compound	system	method	remark	result
α-cristobalite SiO2(101) with 4.9 single silanols per nm²	C atom (in C7H9Mn; bonded to 3 C and Mn) of the adsorbed product of the step O-H* + Mn(EtCp)2 → O-Mn(EtCp)* + EtCpH, coverage 0.61 per nm²	r2SCAN on r2SCAN+rVV10 geometries	the product may have lower forms	net Bader charge of the carbon atom in the ground state -0.12 e; atoms-in-molecules (AIM) charge on C with the core vacancy present and its charge counted -1.22 e; screening electrons gained by the adsorbate with the core hole (Bader count, which overstates charge transfer) 0.12
pristine Al(111)	C atom (in C4F4; bonded to F and 2 C; C-F 1.35 Å, C-C 1.35 to 1.45 Å) of reacted hexafluorobutadiene (split into 2 × F (on Al) and C4F4 (on Al)), θ = 0.91 nm⁻²	r2SCAN on r2SCAN+rVV10 geometries	other products may be lower	net Bader charge of the carbon atom in the ground state 0.52 e; atoms-in-molecules (AIM) charge on C with the core vacancy present and its charge counted -0.54 e; screening electrons gained by the adsorbate with the core hole (Bader count, which overstates charge transfer) 0.64
4H-SiC	Be_{Si}–B_{Si} center, 4H polytype, -1 charge state, Si site with 4 C neighbors at 1.89–1.90 Å	r2SCAN	-	net Bader charge of one carbon atom located 1.4 Å from the centre of the defect -1.96 e; ⟨q_Bader⟩ over 2 C atoms at 2.3 Å from the defect centre -2.75 e; ⟨q_Bader⟩ over 2 C atoms at 2.4 Å from the defect centre -2.58 e; net Bader charge of one silicon atom located 2.5 Å from the centre of the defect 2.71 e; net Bader charge of one silicon atom located 2.6 Å from the centre of the defect 2.72 e; net Bader charge of one carbon atom located 3.2 Å from the centre of the defect -2.77 e
fluorinated monoclinic HfO2(001), with 7.6 bridging F per nm²	C atom (in C2H5O; bonded to 2 H, O and C) of reacted Si(OEt)4 (split into C6H15O3Si (on Hf and O) and C2H5O (on Hf)), coverage 0.95 per nm²	r2SCAN on r2SCAN+rVV10 geometries	one of several forms of this termination; the surface is metastable, as it has a lower form; other products may be lower	net Bader charge of the carbon atom in the ground state 0.56 e; atoms-in-molecules (AIM) charge on C with the core vacancy present and its charge counted -0.52 e; screening electrons gained by the adsorbate with the core hole (Bader count, which overstates charge transfer) 0.19
OH-covered β-Ga2O3(010) (terminal hydroxyl density 5.8 nm⁻², bridging hydroxyl density 5.8 nm⁻²)	C atom (in C4H10AlO; bonded to 3 H and C; one of 2 alike) of the adsorbed product of the step O-H* + AlMe2(OiPr) → O-AlMe(OiPr)* + CH4, θ = 0.73 nm⁻²	r2SCAN on r2SCAN+rVV10 geometries	the product may have lower forms	net Bader charge of the carbon atom in the ground state 0.08 e; atoms-in-molecules (AIM) charge on C with the core vacancy present and its charge counted -1.09 e; screening electrons gained by the adsorbate with the core hole (Bader count, which overstates charge transfer) 0.11; range of initial-state C 1s core-level shifts among like atoms (max − min) 0.13 eV
bare TiN(100)	C atom (in CH3AlCl; bonded to 3 H and Al) of the adsorbed product of the step AlMe2Cl → AlMeCl* + Me*, coverage 0.86 per nm²	r2SCAN on r2SCAN+rVV10 geometries	the program warned about the relaxation's electronic state; the product may have lower forms	net Bader charge of the carbon atom in the ground state -0.71 e; atoms-in-molecules (AIM) charge on C with the core vacancy present and its charge counted -1.41 e; screening electrons gained by the adsorbate with the core hole (Bader count, which overstates charge transfer) 0.64
OH/H-terminated Si(100)-(2×1) (one of each per dimer, all OH on the same side of the dimer row)	C atom (in a molecule with no bond to the surface; bonded to N and 2 C; C-N 1.36 Å, C-C 1.39 to 1.41 Å) of intact adsorbed benzotriazole, θ = 0.85 nm⁻²	r2SCAN on r2SCAN+rVV10 geometries	the surface is metastable, as it has a lower form	net Bader charge of the carbon atom in the ground state 0.28 e; atoms-in-molecules (AIM) charge on C with the core vacancy present and its charge counted -0.78 e; screening electrons gained by the adsorbate with the core hole (Bader count, which overstates charge transfer) 0.09
W(110), with half a layer of O in threefold hollows (2×1)	C atom (in C2H6Al; bonded to 3 H and Al; one of 2 alike) of the adsorbed product of the step AlMe3 → AlMe2* + Me*, coverage 0.88 per nm²	r2SCAN on r2SCAN+rVV10 geometries	the product may have lower forms	net Bader charge of the carbon atom in the ground state -0.74 e; atoms-in-molecules (AIM) charge on C with the core vacancy present and its charge counted -1.37 e; screening electrons gained by the adsorbate with the core hole (Bader count, which overstates charge transfer) 0.19; range of initial-state C 1s core-level shifts among like atoms (max − min) 0.15 eV
clean (10-10) surface of GaN	C atom (bonded to 3 H and In; C-In 2.24 Å; one of 2 alike) of intact adsorbed InMe3, θ = 1.01 nm⁻²	r2SCAN on r2SCAN+rVV10 geometries	at best metastable, as a reacted form is lower	net Bader charge of the carbon atom in the ground state -0.44 e; atoms-in-molecules (AIM) charge on C with the core vacancy present and its charge counted -1.24 e; screening electrons gained by the adsorbate with the core hole (Bader count, which overstates charge transfer) 0.19
monoclinic ZrO2(-111) hydroxylated to 4.5 bridged OH groups/nm²	C atom (bonded to 2 H, C and Si) of intact adsorbed Si(nPr)(OMe)3, θ = 0.75 nm⁻²	r2SCAN on r2SCAN+rVV10 geometries	a bond of the surface opens	net Bader charge of the carbon atom in the ground state -0.64 e; atoms-in-molecules (AIM) charge on C with the core vacancy present and its charge counted -1.33 e; screening electrons gained by the adsorbate with the core hole (Bader count, which overstates charge transfer) 0.14
clean (110) surface of GaAs	C atom (bonded to H and 2 C; C-C 1.38 to 1.43 Å) of intact adsorbed Pt(MeCp)Me3, θ = 0.74 nm⁻²	r2SCAN on r2SCAN+rVV10 geometries	partly dissociated, with a bond stretched by over 18%	net Bader charge of the carbon atom in the ground state -0.11 e; atoms-in-molecules (AIM) charge on C with the core vacancy present and its charge counted -1.22 e; screening electrons gained by the adsorbate with the core hole (Bader count, which overstates charge transfer) 0.27
pristine Ta(110)	C atom (in C6H18N3Ti; bonded to 3 H and N; C-N 1.47 Å; one of 5 alike) of the adsorbed product of the step Ti(NMe2)4 → Ti(NMe2)3* + NMe2*, θ = 0.81 nm⁻²	r2SCAN on r2SCAN+rVV10 geometries	the product may have lower forms	net Bader charge of the carbon atom in the ground state 0.28 e; atoms-in-molecules (AIM) charge on C with the core vacancy present and its charge counted -0.81 e; screening electrons gained by the adsorbate with the core hole (Bader count, which overstates charge transfer) 0.61; range of initial-state C 1s core-level shifts among like atoms (max − min) 0.39 eV